Task: estimate the rev-vdW-DF2//r²SCAN+rVV10 result for the reaction Mo(CO)6 → Mo(CO)5* + CO* at a full inhibitor layer of ethanol (bound by EtOH → C2H5O* + ½ H2; 6.7 per nm²) on TiN (100), bare (in-plane cell area 1.78 nm²) (remark: not checked against measurements; from a constrained structure, not a true saddle; its electronic state is in doubt).
Answer: activation barrier (from the adsorbed state) 2.04 eV

Task: estimate the transition-state theory on rev-vdW-DF2//r²SCAN+rVV10 result for the reaction [C2H3O2]* + Ru(PhEt)(Et-chd) → [C2H3O2]Ru(PhEt)* + Et-chd (Ru(PhEt)(Et-chd) = (1-ethyl-1,4-cyclohexadiene)(ethylbenzene)ruthenium) at a full inhibitor layer of acetic acid (bound by AcOH → C2H3O2* + ½ H2; 7.6 per nm²), less one molecule per cell, on clean Ru(0001) (1.57 nm² supercell, gas pressure 10 Pa) (remark: not checked against measurements; from a constrained structure, not a true saddle; with estimated vibrations).
Answer: log10 of the net rate per site in s⁻¹, ignoring competing reactions (150 °C) -26.1, log10 of the net rate per site in s⁻¹, ignoring competing reactions (250 °C) -21.2 and log10 of the net rate per site in s⁻¹, ignoring competing reactions (350 °C) -17.8

Q: What does transition-state theory on rev-vdW-DF2//r²SCAN+rVV10 give for MoCl5 adsorbed on OH-terminated monoclinic HfO2(-111) (2.3 terminal and 2.3 bridging OH nm⁻²) (1.31 nm² supercell, gas pressure 10 Pa) (remark: not checked against measurements; includes a rearrangement of the surface)?
A: The log10 of the equilibrium fractional coverage by the intact molecule, ignoring reactions (250 °C) is 0.0.

Q: What does optB88-vdW//r²SCAN+rVV10 give for the reaction C4H7O2* → C3H7* + CO2 at a full inhibitor layer of butanoic acid (bound by nPrCOOH → C4H7O2* + ½ H2; 6.1 per nm²) on bare Cu(111) (1.48 nm² cell) (remark: r2SCAN+rVV10 missed its lab check on layers' densities and losses)?
A: The activation barrier is 2.82 eV and the reaction energy (to the separated products) is 2.08 eV.

Q: What does ωB97M-V//r²SCAN+rVV10 give for the reaction O-H* + Ru(EtCp)(dmpd) → O-Ru(EtCp)* + Hdmpd (Ru(EtCp)(dmpd) = (2,4-dimethylpentadienyl)(ethylcyclopentadienyl)ruthenium) at a full inhibitor layer of acetic acid (bound by AcOH + OH* → C2H3O2* + H2O; 0.7 per nm²) on model SiOCH: methylated a-SiO2, 2.8 Si-CH3 nm⁻², 1.4 OH nm⁻² (in-plane cell area 1.45 nm²) (remark: not checked against measurements; one patch of a glass that a learned potential made; the slab may have a lower form; the top may be a constrained point on the way into the layer)?
A: The transition-state energy (relative to the separated reactants) is 0.77 eV and the shift of the transition-state energy by the inhibitor (inhibited less uninhibited surface, each at its best site) is 0.34 eV.

Task: estimate the transition-state theory on rev-vdW-DF2//r²SCAN+rVV10 result for the reaction Hf(NMe2)4 → Hf(NMe2)3* + NMe2* (Hf(NMe2)4 = tetrakis(dimethylamido)hafnium) at a full inhibitor layer of butanethiol (bound by BuSH → C4H9S* + ½ H2; 5.3 per nm²), less one molecule per cell, on W(110), with half a layer of O in threefold hollows (2×1) (1.70 nm² cell, gas at 10 Pa) (remark: not checked against measurements; from a constrained structure, not a true saddle; the reference layer relaxed to a lower form; with estimated vibrations).
Answer: log10 of the rate constant of the reaction from the adsorbed state in s⁻¹ (250 °C) -24.2